formula	space group	theory	bulk modulus B [GPa]
Ti2Co3Sn2	P-4m2	r²SCAN	151